According to optPBE-vdW, the (100) surface of CdZnSe2 (space group Pmn21) (6.2 Å film) has a surface energy of 0.38 J/m². According to PBEsol+D3, the (001) surface of AgCuO2 (space group P21/c) (9.6 Å film) (remark: doubtful: it includes the strain energy of another functional's geometry) has a surface energy of 1.40 J/m². According to HSE06, the (110) surface of MoIr3Al2 (space group P4/mmm) (8.1 Å film) (remark: doubtful: it includes the strain energy of another functional's geometry) has a surface energy of 2.80 J/m². At the r²SCAN+SOC level, a (110) slab of ordered In0.5Ga0.5Sb (space group Pmc2_1) (11.6 Å film) (remark: doubtful: it includes the strain energy of another functional's geometry) shows a surface energy of 0.43 J/m². At the MACE-MPA-0 (machine-learned potential) level, a (10-10) slab of Mg3PtGa3Ge2 (space group P-62m) (17.5 Å film) shows a surface energy of 0.67 J/m². At the HISS level, a (0001) slab of tysonite-type BiF3 (3.6 Å film) (remark: doubtful: it includes the strain energy of another functional's geometry) shows a surface energy of 0.33 J/m². At the PBEsol level, the (10-10) surface of Pd2Te3 (space group P-3m1) (14.2 Å film) shows a surface energy of 0.56 J/m². At the vdW-DF2 level, the (100) surface of Zn2GaPN4 (space group I-4) (8.9 Å film) (remark: doubtful: it includes the strain energy of another functional's geometry) shows a surface energy of 2.59 J/m².